Calculated properties

Task: estimate the r²SCAN + spin-orbit coupling result for hole carriers in pseudowollastonite-type SrGeO3 (C2/c).
Answer: highest power factor over relaxation time (600 K) 12 ×10¹⁰ W/(m K² s) and highest power factor over relaxation time (900 K) 12 ×10¹⁰ W/(m K² s)

Q: What does r2SCAN meta-GGA give for trigonal Pt2ZnIn2 (P-3m1)?
A: The field gradient Vzz (Pt) is -3.96 ×10²¹ V/m² and the field gradient's asymmetry (Pt) is 0.00.

Q: What does r2SCAN meta-GGA give for Ti2NiGe2 (C2/m)?
A: The elastic constant (C15) is 2.7 GPa, the elastic constant (C25) is 6.3 GPa and the elastic constant (C35) is 6.9 GPa.

Task: estimate the r2SCAN meta-GGA result for IrPt5Zn6 (P2/m).
Answer: field gradient Vzz (Ir) 19.1 ×10²¹ V/m², field gradient's asymmetry (Ir) 0.23, quadrupole coupling size (Ir) 377 MHz and highest NQR line (Ir) 190 MHz

Task: estimate the r2SCAN meta-GGA result for cubic Sr6Sn2N (Fm-3m).
Answer: electrons per atom (filled shells, Sn 5s) 1.7, band centre from the valence band top (filled shells, Sn 5s) -6.51 eV, electrons per atom (filled shells, Sn 5p) 4.4, band centre from the valence band top (filled shells, Sn 5p) -1.10 eV, electrons per atom (filled shells, N 2p) 4.9 and band centre from the valence band top (filled shells, N 2p) -2.50 eV

Task: estimate the DD-RSH-CAM result for an In dopant on a Cd site in monoclinic Ba2Cu2Cd2S5 (C2/m).
Answer: transition level above valence band (+1/-1) 1.91 eV and transition level below conduction band (+1/-1) 0.85 eV

Task: estimate the r²SCAN with HSE06 band edges result for a Nb dopant on a Ti site in monoclinic ordered Zr0.5Ti0.5O2 (P2/c) (remark: further charges may be stable).
Answer: transition level above valence band (+1/0) 4.08 eV and transition level below conduction band (+1/0) 0.67 eV

Task: estimate the r2SCAN meta-GGA result for Mg2IrSn (P63/mmc).
Answer: quadrupole coupling size (Ir) 114 MHz and highest NQR line (Ir) 56.8 MHz

Task: estimate the r2SCAN meta-GGA result for the 193Ir Mössbauer spectrum of monoclinic La6IrPd3 (P2_1/c).
Answer: quadrupole splitting (Ir) 2.23 mm/s, field gradient Vzz (Ir) 14.3 ×10²¹ V/m² and field gradient's asymmetry (Ir) 0.27

Q: What does r²SCAN + spin-orbit coupling give for Tl2Zn3TcF12 (R-3m)?
A: The magnetic anisotropy constant is 0.036 MJ/m³ and the magnetic anisotropy energy is 0.064 meV per magnetic atom.

Task: estimate the r²SCAN with HSE06 band edges result for a Gd dopant on a Hf site in tetragonal ordered Hf0.75Ti0.25O2 (I-42m) (Wyckoff position 2a at (0, 0, 0), chemical potentials most favourable to the defect).
Answer: formation energy with Fermi level at valence band top (charge -1) 2.55 eV

Q: What does r2SCAN meta-GGA give for tetragonal CaPdCuAs2 (I-4m2)?
A: The daylight through a 10 nm film is 38 %.

Task: estimate the r2SCAN meta-GGA result for hexagonal Sc3Hf3MnTe2 (P-62m).
Answer: universal anisotropy index 0.62

Task: estimate the r²SCAN+rVV10 shifted to the HSE06 gap result for Tl2Ce2NpS6 (C2/m).
Answer: direct absorption at 589 nm 10 per μm

Q: What does r2SCAN meta-GGA give for tetragonal HgCo(SCN)4 (I-4)?
A: The rms displacement along one axis at 298 K (Hg) is 0.198 Å, the rms displacement along one axis at 298 K (Co) is 0.182 Å, the rms displacement along one axis at 298 K (C) is 0.183 Å, the rms displacement along one axis at 298 K (N) is 0.204 Å and the rms displacement along one axis at 298 K (S) is 0.201 Å.

Q: What does r²SCAN + spin-orbit coupling give for tetragonal HfVPd6 (P4/mmm)?
A: The magnetic anisotropy constant is 0.0075 MJ/m³ and the magnetic anisotropy energy is 0.0057 meV per magnetic atom.

Task: estimate the r2SCAN meta-GGA result for hexagonal Ba2AuZnSn2 (P-6m2).
Answer: quadrupole coupling size (Au) 377 MHz and highest NQR line (Au) 189 MHz

Task: estimate the r2SCAN meta-GGA result for LaCoN3 (P-1).
Answer: rms displacement along one axis at 298 K (La) 0.092 Å, rms displacement along one axis at 298 K (Co) 0.097 Å and rms displacement along one axis at 298 K (N) 0.113 Å

Q: What does HSE06 hybrid DFT give for a Bi dopant on a La site in amorphous O-La-Al (20 at.% La and 20 at.% Al, balance O) (averaged over sites) (remark: this method failed its lab check; a learned potential made the glass; only 1 of 6 sites gave a value)?
A: The effective correlation energy U (charge +1) is -0.59 eV.

Task: estimate the GW (G₀W₀@r²SCAN) result for stephanite (Ag5SbS4).
Answer: theoretical least direct gap 1.61 eV, theoretical band gap with spin-orbit coupling 1.59 eV and theoretical least direct gap with spin-orbit coupling 1.59 eV
Measurements on it find a band gap of 1.6 eV (stephanite).

Q: What does r²SCAN + spin-orbit coupling give for Fe2CoSi (P4mm)?
A: The orbital moments (spins along c, Co) is 0.038 μB and the orbital moments (spins along a, Co) is 0.039 μB.

Task: estimate the r²SCAN + spin-orbit coupling result for tetragonal Fe3Ni (P4/mmm).
Answer: magnetic anisotropy constant 0.21 MJ/m³, magnetic anisotropy energy 0.015 meV per magnetic atom, magnetic anisotropy field 0.23 T, magnetic hardness parameter 0.22 and bound on the energy product 371 kJ/m³

Q: What does r²SCAN + spin-orbit coupling give for hole carriers in 21R-SiC?
A: The Seebeck coefficient at 900 K (doping 1e+18 per cm³) is 748 μV/K and the Seebeck coefficient at 900 K (doping 1e+19 per cm³) is 550 μV/K.

Q: What does r2SCAN meta-GGA give for double perovskite NaPr2IrO6?
A: The field gradient Vzz (Ir) is 28.7 ×10²¹ V/m² and the field gradient's asymmetry (Ir) is 0.13.

Task: estimate the HSE06 + spin-orbit coupling result for a Si0.5625Ge0.3125Sn0.125/germanium heterostructure, coherently strained to (001)-oriented Ge (remark: the electron barrier from the first layer into the second missed its lab check).
Answer: electron barrier from the first layer into the second 0.162 eV

Task: estimate the r²SCAN + spin-orbit coupling result for MoFe4Ni15 (P4/mmm).
Answer: magnetic anisotropy constant -0.21 MJ/m³ and magnetic anisotropy energy -0.020 meV per magnetic atom

Task: estimate the r²SCAN + spin-orbit coupling result for electrons in Ge3As2Te6 (R-3m) (remark: The undoped crystal's own electrons and holes change the coefficient by 10 μV/K or more up to 10¹⁸ per cm³ at 300 K, up to 10²⁰ at 600 K and up to 10²⁰ at 900 K, and the second set's often at heavier doping and lower temperature too. Those values, of which some even have their sign reversed, hang on the gap, and on giving electrons and holes the same relaxation time. r2SCAN usually makes a gap too narrow).
Answer: Seebeck coefficient at 600 K (doping 1e+18 per cm³) 56 μV/K, Seebeck coefficient at 600 K (doping 1e+19 per cm³) -44 μV/K, Seebeck coefficient at 600 K (doping 1e+20 per cm³) -199 μV/K and Seebeck coefficient at 600 K (doping 1e+21 per cm³) -117 μV/K

Q: What does r²SCAN+U give for monoclinic BaNiAtO6 (C2)?
A: The rms displacement along one axis at 0 K (Ba) is 0.039 Å, the rms displacement along one axis at 0 K (Ni) is 0.038 Å, the rms displacement along one axis at 0 K (At) is 0.028 Å and the rms displacement along one axis at 0 K (O) is 0.060 Å.

Q: What does r²SCAN+rVV10 give for the iridium ditelluride/single-layer palladium diselenide junction?
A: The change of vacuum level on adding the sheet is 0.002 eV.

Q: What does r2SCAN meta-GGA give for tetragonal Ni8PtSi4B2 (I-42m)?
A: The field gradient Vzz (Pt) is 7.70 ×10²¹ V/m² and the field gradient's asymmetry (Pt) is 0.00.

Task: estimate the r²SCAN + spin-orbit coupling result for rhombohedral PdPt2Ag (R-3m).
Answer: orbital moments (spins along c, Pd) 0.039 μB, orbital moments (spins along c, Pt) 0.029 μB, orbital moments (spins along a, Pd) 0.010 μB and orbital moments (spins along a, Pt) 0.047 μB

Task: estimate the GW (G₀W₀@r²SCAN) result for tetragonal ordered CuIn0.5Al0.5S2 (I-4).
Answer: theoretical least direct gap 2.06 eV, theoretical band gap with spin-orbit coupling 2.04 eV and theoretical least direct gap with spin-orbit coupling 2.04 eV